Calculated properties

Within HSE06 on r²SCAN geometries, an In atom (bonded to 6 O; 3.74 Å from the defect) at an O vacancy holding one H (charge +1; as H on metal; the missing O was bonded to 3 In; nearest metals In at 2.0 Å, In at 2.3 Å, In at 2.3 Å, Zn at 3.0 Å and In at 3.4 Å) in In-Zn-O in the amorphous phase (In:Zn at. ratio 5:1) (remark: such values missed their lab check, which had only other elements; a learned potential made the glass) is found to have a ¹¹⁵In NMR quadrupolar coupling parameter C_Q of 222 MHz.